Simulation summary

orthorhombic sodium iodate (Pnma) | r2SCAN | ion-clamped dielectric constant (r²SCAN) 3.21
AgZn2InSe4 (I-42m) | r2SCAN | ion-clamped dielectric constant (r²SCAN) 7.29
triclinic K$_4$Te$_3$S$_3$ (P1) | r2SCAN | ion-clamped dielectric constant (r²SCAN) 6.57
trigonal lithium calcium orthophosphate (P31c) | r2SCAN | ion-clamped dielectric constant (r²SCAN) 2.67
orthorhombic silicon(II) sulfide (Cmc2$_1$) | r2SCAN | ion-clamped dielectric constant (r²SCAN) 7.28
Be2BO2(BO3) (Ima2) | r2SCAN | ion-clamped dielectric constant (r²SCAN) 2.70
KZn4As2P (P4/mmm, #123) | r2SCAN | ion-clamped dielectric constant (r²SCAN) 9.57
triclinic Cs$_2$Rb$_2$Te$_3$S$_3$ (P1) | r2SCAN | ion-clamped dielectric constant (r²SCAN) 5.45
cubic Al$_4$SiO$_8$ (F-43m) | r2SCAN | ion-clamped dielectric constant (r²SCAN) 3.01
SrAgP (P63/mmc) | r2SCAN | ion-clamped dielectric constant (r²SCAN) 10.90
NaNbO3 (Pc) | r2SCAN | ion-clamped dielectric constant (r²SCAN) 4.86
Cs2HgSnTe4 (I-42m, #121) | r2SCAN | ion-clamped dielectric constant (r²SCAN) 6.84
wurtzite BeS (P63mc) | r2SCAN | ion-clamped dielectric constant (r²SCAN) 4.95
cubic Nb$_3$Ir$_4$In$_2$Sb$_3$ (P-43m) | r2SCAN | ion-clamped dielectric constant (r²SCAN) 19.50